First-principles data

Compound; Symmetry; Case; Functional; Remark; Result
(110)-oriented Ca3Mn2Si3O12 surface; I41/a; terminated by a half-occupied layer of O, with 3 O beneath, from the bulk band edges; r2SCAN+U; -; ionization potential 5.81 eV
Hf2N2Se; P63/mmc; interstitial Se; HSE; further charges may be stable; "(+2/0) thermodynamic transition level above the valence band edge 0.63 eV; (+2/0) thermodynamic transition level below the conduction band edge 0.84 eV"
(111)-oriented LaSF surface; P4/nmm; La-terminated, with S beneath; r²SCAN; -; surface energy γ 0.73 J m⁻²
La2Si2O7; P1; native O interstitial; r2SCAN with HSE06 band edges; further charges may be stable; "(+2/+1) thermodynamic transition level above the valence band edge 0.48 eV; (+2/+1) thermodynamic transition level below the conduction band edge 5.68 eV; (+1/0) thermodynamic transition level above the valence band edge 0.89 eV; (+1/0) thermodynamic transition level below the conduction band edge 5.27 eV; (0/-2) thermodynamic transition level above the valence band edge 2.87 eV; (0/-2) thermodynamic transition level below the conduction band edge 3.29 eV"
monoclinic ZrO2; -; Ta–Si defect pair (Ta_Zr–Si_Zr); HSE; "some electrons of Si_Zr–Ta_Zr(-2) may be the host's own; shallow levels aren't counted"; lowest stable charge state q_min -2 e
CsLiHgTe2; I-4m2; Ag on Hg's site; r2SCAN+rVV10 with HSE06 band edges; further charges may be stable; "(0/-1) thermodynamic transition level above the valence band edge 0.26 eV; (0/-1) thermodynamic transition level below the conduction band edge 1.24 eV"
(10-1)-oriented CaBiO2F surface; P21/m; O-terminated, with CaBi beneath, from the bulk band edges; HSE; -; electron affinity 1.97 eV
Bi4Ge3O12; I-43d; interstitial Bi, in the growth that favours it most; r2SCAN with HSE06 band edges; -; defect formation energy E^f for a mid-gap Fermi level 3.02 eV
Cu2MgSnTe4; I-42m; F on the Te site; r2SCAN+rVV10 with HSE06 band edges; further charges may be stable; "(+1/-1) thermodynamic transition level above the valence band edge 0.34 eV; (+1/-1) thermodynamic transition level below the conduction band edge 0.59 eV"
(001)-oriented BaSrAuGe2Si surface; Fmmm; terminated by a half-occupied layer of Ba, with 2 Ge beneath; r²SCAN; -; outward relaxation of surface Ba atoms relative to the slab center 0.03 angstrom
beta-Ga2O3; C2/m; Sn on Ga's site next to a vacancy of Ga; r²SCAN; "Sn_Ga–v_Ga can rearrange into a lower defect; v_Ga can rearrange into a lower defect"; "binding energy of the complex for Sn_Ga[+1] + V_Ga[-1] -> (Sn_Ga–V_Ga)[0] (positive = bound) 0.82 eV; binding energy of the complex for Sn_Ga[+1] + V_Ga[-3] -> (Sn_Ga–V_Ga)[-2] (positive = bound) 1.52 eV"
(100)-oriented Y5Pd2In4 surface; Pbam; Y-terminated, with In beneath; r²SCAN; -; mean in-plane tensile surface stress 1.3 N/m